Calculated properties

| Crystal | Symmetry | Method | Remark | Birefringence δ | Optical index n | expt. |
|---|---|---|---|---|---|---|
| wolframite-type ScTaO4 | P2/c | HSE06, of the electrons alone, at long wavelengths | - | 0.091 | 2.078 | - |
| MgSiO₃ | C2/c | r2SCAN, of the electrons alone, at long wavelengths | - | 0.025 | 1.620 | MgSiO3 (clinoenstatite): refractive index = 1.654 (at 589 nm, single value for biaxial crystal); MgSiO3 (enstatite, Pbca): size of the birefringence = 0.01 (at 589 nm) |
| Nd₂O₂(O₂) | C2/m | HSE06, of the electrons alone, at long wavelengths | - | 0.065 | 1.945 | - |
| BaNd2NiO5 | Immm | HSE06, on the structure from r2SCAN, of the electrons alone, at long wavelengths | - | 0.049 | 2.055 | - |
| BaV₂O₆ | C222 | HSE06, of the electrons alone, at long wavelengths | - | 0.070 | 1.834 | - |
| ε-Ag₂V₄O₁₁ | C2/m | HSE06, of the electrons alone, at long wavelengths | - | 0.195 | 2.250 | - |
| AsO₂ | Pnma | r2SCAN, of the electrons alone, at long wavelengths | - | 0.425 | 1.937 | - |
| SmNbO₄ | C2/c | r2SCAN, of the electrons alone, at long wavelengths | - | 0.109 | 2.110 | - |
| HfZr3O8 | P-1 | r2SCAN, of the electrons alone, at long wavelengths | - | 0.094 | 2.186 | - |
| Er2GeO5 | C2/c | HSE06, of the electrons alone, at long wavelengths | - | 0.018 | 1.776 | Er2GeO5 (phase not stated): refractive index = 1.904 |
| Y₂Ge₃O₉ | P6₃/m | r2SCAN, of the electrons alone, at long wavelengths | - | 0.026 | 1.776 | - |
| ZrW₂O₈ | P3̄m1 | r2SCAN, of the electrons alone, at long wavelengths | relaxed again to a c axis 7% shorter than its try's | 0.133 | 1.930 | - |
| weberite Ca₂Sb₂O₇ | - | HSE06, of the electrons alone, at long wavelengths | - | 0.018 | 1.864 | - |
| wolframite InTaO₄ | - | HSE06, of the electrons alone, at long wavelengths | - | 0.075 | 2.058 | - |
| Ca2Ge7O16 | P-4b2 | r2SCAN, of the electrons alone, at long wavelengths | - | 0.003 | 1.817 | - |
| InAlO₃ | P6₃/mmc | HSE06, of the electrons alone, at long wavelengths | - | 0.067 | 1.868 | - |
| Hf₃GeO₈ | I4̄2m | HSE06, of the electrons alone, at long wavelengths | - | 0.065 | 2.067 | - |
| fergusonite LaNbO₄ | - | r2SCAN, of the electrons alone, at long wavelengths | - | 0.096 | 2.104 | refractive index = 2.105 (at 589 nm, middle principal value) |
| YVO4 | I41/amd | r2SCAN, of the electrons alone, at long wavelengths | - | 0.188 | 1.991 | size of the birefringence = 0.2225 (single crystal, at 633 nm, 298 K), refractive index = 2.1 (tetragonal, single crystal, average index) |
| Bi2Te2O5(TeO3)2 | P21/c | r2SCAN, of the electrons alone, at long wavelengths | - | 0.078 | 2.239 | Bi2Te2O5(TeO3)2 (chekhovichite, P21): refractive index = 2.45 (at 589 nm, least principal value) |
| pyroxene-type BiGaO₃ | - | r2SCAN, of the electrons alone, at long wavelengths | - | 0.123 | 2.187 | - |